DFT results

Hg3S2Te [Cc], P1 order
functional: HSE06
remark: doubtful: it includes the strain energy of another functional's geometry
energy relative to the Imm2 order: -0.759 meV/atom

Ti4InSiC2 [P-6m2, #187]
functional: HSE12s
elastic constant C33: 324.9 GPa
elastic constant C44: 125.9 GPa
Poisson's ratio (Hill average): 0.195
longitudinal speed of sound in a polycrystal: 7.845 km/s
transverse speed of sound in a polycrystal: 4.829 km/s
elastic Debye temperature: 663.4 K

NaBaCdBi intermetallic [F-43m, #216]
functional: HSE06
density: 5.840 g/cm³
mean distance to the nearest neighbour: 3.543 Å
lattice constant a: 8.183 Å
mean distance from the Cd site to its 8 nearest neighbours: 3.543 Å

Ba3Co2O6 [I4/mmm]
functional: HSE06
magnetic moment: 0.67 μB per atom

MnIr4CuAl2 intermetallic [P4/mmm, #123]
functional: PET-OMat-S (machine-learned potential)
volume: 13.6 Å³ per atom

SbNO [I2_12_12_1, #24], under uniaxial strain of -4.5% in the [001] direction
functional: MS2
electron effective mass: 0.46 electron masses

lead tin hafnium oxide Pb2SnHf3O9 [Cmmm, #65]
functional: MACE-MPA-0 (machine-learned potential)
remark: without LO-TO splitting
highest zone-center phonon: 766 cm⁻¹

calcium indium aluminum selenide CaInAlSe4 [I-4, #82]
functional: PBEsol
remark: doubtful: it relaxed to a cell whose proportions differ from the given one's by over 8%
volume: 27.5 Å³ per atom